Task: estimate the a learned potential, which relaxed it where DFT didn't result for Ba3Mn2Fe2O8 in P1.
Answer: MLIP-relaxed volume 15.64 Å³ per atom, formation energy ΔEf predicted by a machine-learned interatomic potential (MLIP) for its own relaxed structure -2.305 eV per atom and ΔE_hull from MLFF-only structural relaxation 56 meV atom⁻¹

Q: What does r2SCAN give for Os3LuB2 in P6/mmm?
A: The bulk modulus is 280 GPa.